Simulation summary

the dissociation of adsorbed WOCl4 into adsorbed WCl4 and O on H-covered, Si-terminated tetragonal WSi2(112) (7.2 H nm⁻²) (1.24 nm² cell) was studied in harmonic transition-state theory on r2SCAN+rVV10//rev-vdW-DF2 (remark: the same calculation in rev-vdW-DF2 missed its lab check on clean surfaces' barriers; the layer rearranges into a higher form than its reference, and a lower one may exist; any barrier to entering the layer is left out; DFT didn't follow the whole path; may be too fast, as any rise to the separated fragments isn't counted), where its log10 γ (reaction probability per gas-phase collision with the surface, no blocking by the layer, 300 °C) equals -0.3. the reaction SiH3Cl* → SiH2Cl* + H* on Ni/Si-terminated NiSi(111) precovered with 1.9 dmap per nm² (1.54 nm² cell, dmap: 1-dimethylamino-2-propoxide) was studied in harmonic transition-state theory on RPBE//rev-vdW-DF2 (remark: the layer has a lower arrangement that the search missed), where its log10 γ (reaction probability per gas-phase collision with the surface, no blocking by the layer, 300 °C) equals -8.8. the reaction Mo((CH3)3CN)2(N(CH3)2)2* → Mo(CH3C(CH2)(CH3)N)((CH3)3CN)(N(CH3)2)2* + H* on Mo(321) precovered with 1.8 (CH3)3CN per nm² (1.67 nm² cell) was studied in harmonic transition-state theory on optB88-vdW//rev-vdW-DF2 (remark: the same calculation in rev-vdW-DF2 missed its lab check on clean surfaces' barriers; may be too fast, as any rise to the separated fragments isn't counted), where its log10 γ (reaction probability per gas-phase collision with the surface, no blocking by the layer, 300 °C) equals 0.0. Within harmonic transition-state theory on r2SCAN+rVV10//rev-vdW-DF2, the reaction Ir(C2H4)2(Cp)* → Ir(C2H4)2* + (Cp)* on Ir(111) precovered with 1.2 (Cp) per nm² (1.61 nm² cell) (remark: the same calculation in rev-vdW-DF2 missed its lab check on clean surfaces' barriers; any barrier to entering the layer is left out; DFT didn't follow the whole path; may be too fast, as any rise to the separated fragments isn't counted) is found to have a log10 γ (reaction probability per gas-phase collision with the surface, no blocking by the layer, 300 °C) of -3.3. Within harmonic transition-state theory on r2SCAN+rVV10//rev-vdW-DF2, the reaction Ru(acac)2(CO)2* → Ru(CH3C(O)CHC(CH2)O)(acac)(CO)2* + H* on Ru(10-15) precovered with 8.9 H per nm² (1.69 nm² cell, acac: acetylacetonate) (remark: the same calculation in rev-vdW-DF2 missed its lab check on clean surfaces' barriers; any barrier to entering the layer is left out; may be too fast, as any rise to the separated fragments isn't counted) is found to have a log10 γ (reaction probability per gas-phase collision with the surface, no blocking by the layer, 300 °C) of 0.0. the reaction Co(iPr-dad)2* → Co(CH3CH(CH3)NCHCNCH(CH3)CH3)(iPr-dad)* + H* on Si-terminated CoSi2(111) precovered with 0.7 iPr-dad per nm² (1.49 nm² cell, iPr-dad: 1,4-diisopropyl-1,4-diazabutadiene) was studied in harmonic transition-state theory on r2SCAN+rVV10//rev-vdW-DF2 (remark: the same calculation in rev-vdW-DF2 missed its lab check on clean surfaces' barriers; any barrier to entering the layer is left out; may be too fast, as any rise to the separated fragments isn't counted), where its log10 γ (reaction probability per gas-phase collision with the surface, no blocking by the layer, 300 °C) equals -6.6. the reaction Ni(CH2CHCH2)(Cp)* → Ni(cyclo[CCHCHCHCH])(CH2CHCH2)* + H* on Al/Ni-terminated NiAl(110) precovered with 22.4 Ni per nm² (0.94 nm² cell) was studied in harmonic transition-state theory on r2SCAN+rVV10//rev-vdW-DF2 (remark: the same calculation in rev-vdW-DF2 missed its lab check on clean surfaces' barriers; the barrier may be too high, as the path starts above the reactants' lowest state; may include the slab's own magnetism; only an estimate, as no saddle converged; may be too fast, as any rise to the separated fragments isn't counted), where its log10 of the fraction of gas-phase collisions with the surface that lead to reaction at 300 °C equals 0.0. the splitting of surface-bound NiCl2 into adsorbed NiCl and one chlorine adatom on the silicon-terminated (111) face of NiSi2 precovered with 6.1 iodine atoms per square nanometer (1.15 nm² cell) was studied in harmonic transition-state theory on r2SCAN+rVV10//rev-vdW-DF2 (remark: the same calculation in rev-vdW-DF2 missed its lab check on clean surfaces' barriers; any barrier to entering the layer is left out; further bonds break past the saddle), where its log10 γ (reaction probability per gas-phase collision with the surface, no blocking by the layer, 300 °C) equals 0.0. Within harmonic transition-state theory on r2SCAN+rVV10//rev-vdW-DF2, the reaction SiH3CH3* → SiH2CH3* + H* on Si-terminated Mo3Si(110) precovered with 3.7 PF3 per nm² (1.35 nm² cell) (remark: the same calculation in rev-vdW-DF2 missed its lab check on clean surfaces' barriers; the saddle has no imaginary mode on a rigid slab; the layer rearranges into a higher form than its reference, and a lower one may exist) is found to have a log10 γ (reaction probability per gas-phase collision with the surface, no blocking by the layer, 300 °C) of 0.0. Within harmonic transition-state theory on optB88-vdW//rev-vdW-DF2, the reaction Rh(acac)(cod)* → Rh(CH3C(O)CHC(CH2)O)(cod)* + H* on Rh(211) precovered with 11.2 H per nm² (1.78 nm² cell, acac: acetylacetonate, cod: 1,5-cyclooctadiene) (remark: the same calculation in rev-vdW-DF2 missed its lab check on clean surfaces' barriers; any barrier to entering the layer is left out; may be too fast, as any rise to the separated fragments isn't counted) is found to have a log10 γ (reaction probability per gas-phase collision with the surface, no blocking by the layer, 300 °C) of 0.0. Within harmonic transition-state theory on r2SCAN+rVV10//rev-vdW-DF2, the splitting of surface-bound SiH3Cl into adsorbed SiH3 and one chlorine adatom on the silicon-terminated (10-12) face of NbSi2 precovered with 16.3 fluorine atoms per square nanometer (1.53 nm² cell) (remark: the same calculation in rev-vdW-DF2 missed its lab check on clean surfaces' barriers; the layer has a lower arrangement that the search missed; the barrier may be too high, as the path starts above the reactants' lowest state; the saddle has no imaginary mode on a rigid slab; the surface itself rearranges; the layer rearranges into a higher form than its reference, and a lower one may exist; may include a further rebuilding of the surface) is found to have a log10 γ (reaction probability per gas-phase collision with the surface, no blocking by the layer, 300 °C) of -33.0. Within harmonic transition-state theory on r2SCAN+rVV10//rev-vdW-DF2, the reaction Cu(dmap)2* → Cu(CH3N(CH3)CH2CH(CH2)O)(dmap)* + H* on Al-terminated θ-CuAl2(001) precovered with 16.4 H per nm² (1.83 nm² cell, dmap: 1-dimethylamino-2-propoxide) (remark: the same calculation in rev-vdW-DF2 missed its lab check on clean surfaces' barriers; the barrier may be far too high, as the path may not begin at the reactant's lowest pose; the surface itself rearranges; the layer rearranges into a higher form than its reference, and a lower one may exist; may include a further rebuilding of the surface; may be too fast, as any rise to the separated fragments isn't counted) is found to have a log10 γ (reaction probability per gas-phase collision with the surface, no blocking by the layer, 300 °C) of -1.4. Within harmonic transition-state theory on RPBE//rev-vdW-DF2, the reaction SiH2I2* → SiHI2* + H* on Si-terminated C54-TiSi2(111) precovered with 4.4 CH3CH(CH3)O per nm² (1.36 nm² cell) (remark: the layer has a lower arrangement that the search missed; the surface itself rearranges; counts from the reactant's rearranged layer; the top may be too high, as its layer is in a higher form than the reactant's; the search may have missed a lower arrangement of the layer) is found to have a log10 γ (reaction probability per gas-phase collision with the surface, no blocking by the layer, 300 °C) of -37.4. Within harmonic transition-state theory on optB88-vdW//rev-vdW-DF2, the RuCl4* → RuCl3* + Cl* reaction on CH3-precovered (7.2 CH3/nm²) RuSi(110) of CsCl type with Ru/Si termination (0.97 nm² cell) (remark: the same calculation in rev-vdW-DF2 missed its lab check on clean surfaces' barriers; the saddle has no imaginary mode on a rigid slab; the surface itself rearranges; the layer rearranges into a higher form than its reference, and a lower one may exist; may be too fast, as any rise to the separated fragments isn't counted) is found to have a log10 γ (reaction probability per gas-phase collision with the surface, no blocking by the layer, 300 °C) of -0.3. the reaction RhCl(CO)2* → RhCl(CO)* + CO* on Si-terminated MnP-type RhSi(011) (axes b < a < c) precovered with 7.6 CH3 per nm² (1.58 nm² cell) was studied in harmonic transition-state theory on r2SCAN+rVV10//rev-vdW-DF2 (remark: the same calculation in rev-vdW-DF2 missed its lab check on clean surfaces' barriers; the layer rearranges into a higher form than its reference, and a lower one may exist; the search may have missed a lower arrangement of the layer; the barrier may be far too high, as the top wasn't joined to the reactant; no saddle, as the path falls straight to the products; may be too fast, as any rise to the separated fragments isn't counted), where its log10 γ (reaction probability per gas-phase collision with the surface, no blocking by the layer, 300 °C) equals 0.0. Within harmonic transition-state theory on RPBE//rev-vdW-DF2, the reaction Al(CH3CH(CH2)CH3)3* → Al(CH3CH(CH2)CH3)2* + CH3CH(CH2)CH3* on Al/Sc-terminated Al3Sc(111) precovered with 2.5 CH3CH(CH2)CH3 per nm² (2.03 nm² cell) (remark: any barrier to entering the layer is left out; may be too fast, as any rise to the separated fragments isn't counted) is found to have a log10 γ (reaction probability per gas-phase collision with the surface, no blocking by the layer, 300 °C) of -31.5. Within harmonic transition-state theory on optB88-vdW//rev-vdW-DF2, chlorine transfer to the surface (MoCl5* → MoCl4* + Cl*) on tetragonal MoSi2(112) with Si termination and an initial Cl adatom density of 4.8 nm⁻² (1.24 nm² cell) (remark: the same calculation in rev-vdW-DF2 missed its lab check on clean surfaces' barriers; the surface itself rearranges; the layer rearranges into a higher form than its reference, and a lower one may exist; may be too fast, as any rise to the separated fragments isn't counted) is found to have a log10 γ (reaction probability per gas-phase collision with the surface, no blocking by the layer, 300 °C) of -0.1. the reaction TiCl4* → TiCl3* + Cl* on Al-terminated γ-TiAl(110) precovered with 6.6 C2H5 per nm² (1.37 nm² cell) was studied in harmonic transition-state theory on RPBE//rev-vdW-DF2 (remark: the saddle has no imaginary mode on a rigid slab; the surface itself rearranges; the layer rearranges into a higher form than its reference, and a lower one may exist; may include a further rebuilding of the surface; may be too fast, as any rise to the separated fragments isn't counted), where its log10 γ (reaction probability per gas-phase collision with the surface, no blocking by the layer, 300 °C) equals -26.5. Within harmonic transition-state theory on RPBE//rev-vdW-DF2, the reaction Al(CH3CH(CH2)CH3)3* → Al(CH3CH(CH2)CH3)2* + CH3CH(CH2)CH3* on Al-terminated RuAl(100) precovered with 2.5 (Cp) per nm² (1.61 nm² cell) (remark: may be too fast, as any rise to the separated fragments isn't counted) is found to have a log10 γ (reaction probability per gas-phase collision with the surface, no blocking by the layer, 300 °C) of -29.8. Within harmonic transition-state theory on r2SCAN+rVV10//rev-vdW-DF2, TiI4* dissociation to TiI3* + I* over Al-precovered, Al-terminated Al3Ti(110) (17.1 adatoms/nm²) (1.4 nm² cell) (remark: the same calculation in rev-vdW-DF2 missed its lab check on clean surfaces' barriers; the saddle has no imaginary mode on a rigid slab; may be too fast, as any rise to the separated fragments isn't counted) is found to have a log10 of the fraction of gas-phase collisions with the surface that lead to reaction at 300 °C of 0.0.